Calculated properties

Mo₂ZrO₈, two-dimensional crystal by LAK → ionization potential 9.20 eV